DFT results

Q: What does GGA-PBEsol give for the (001) FeSi-type AuBe surface (t_film = 11.6 Å)?
A: The DOS within ~0.2 eV of EF is 0.212 states/eV per atom.

Q: What does GGA-PBEsol give for the neutral lanthanum vacancy (V_{La}) (site 5 of 5) in La5YO9 [P3m1] (45 atoms per supercell, pure elements as reference) (remark: doubtful: it includes the strain energy of another functional's geometry)?
A: The ΔEf is 12.39 eV.

Q: What does MACE-MPA-0 (machine-learned potential) give for the (11-20) surface of NaNbO3 [R3c] (8.1 Å film)?
A: The γ_surf is 0.83 J m⁻².

Task: estimate the DFT-LDA result for Cu3Mg3P4 [P-43m].
Answer: DOS within ~0.4 eV of EF 0.446 states/eV per atom

Task: estimate the LAK result for an ultrathin sheet of MoAsF [R3m] (2 layers thick).
Answer: calculated lowest direct bandgap 1.583 eV

Task: estimate the PBE0@PBE result for carbon on the nitrogen site (C_{N}) (next to 3 Sn) in ordered Sn1.5Ge1.5N4 [R3] (1/16 substitution).
Answer: calculated max. energy gap near EF 2.186 eV, calculated E_gap (HOMO-LUMO) 2.186 eV, total magnetic moment per cell 1 μB and maximum site-projected spin moment 0.235 μB

Q: What does GGA-PBE give for YInSi2O7 [C2]?
A: The mh* (harmonic average over directions) is 2.431 m_e.

Task: estimate the DFT-LDA result for BiSb3Te6 [Pm] (remark: doubtful: it includes the strain energy of another functional's geometry).
Answer: E_f -0.13 eV per atom

Q: What does DFT-LDA give for a neutral N vacancy in rock-salt YN [Fm-3m] (32-atom cell)?
A: The calculated max. energy gap near EF is 0.216 eV and the calculated E_gap (HOMO-LUMO) is 0.000 eV.
In experiments on undoped YN (Fm-3m), the band gap is 1.5 eV.

Task: estimate the r2SCAN meta-GGA result for the (100) D022 NbPd3 surface [I4/mmm] (t_film = 3.9 Å).
Answer: DOS within ~0.2 eV of EF 1.118 states/eV per atom

Task: estimate the GGA-PBE result for the (100) surface of PdNiGe2 [Pmn21] (3.5 Å film).
Answer: E_vac − EF 4.74 eV

Task: estimate the r2SCAN+rVV10 result for BiSbSTe2 [R3m].
Answer: calculated lowest direct bandgap 0.548 eV